First-principles data

Within DFT-HSE06, ordered In0.25Ga0.5Al0.25P (P-42m) (remark: doubtful: it includes the strain energy of another functional's geometry) is found to have a formation energy per atom of -0.50 eV atom⁻¹.

MgPtPd2 (P4/mmm) was studied in DFT-HSE06, where its formation energy per atom equals -0.62 eV atom⁻¹.

MgZrIrRh (P-42m) was studied in MS-PBEl (remark: doubtful: it includes the strain energy of another functional's geometry), where its formation energy per atom equals -0.75 eV atom⁻¹.

Within DFT-PBEsol, MgPb3Se2Te2 (Cmmm) is found to have a formation energy per atom of -0.55 eV atom⁻¹.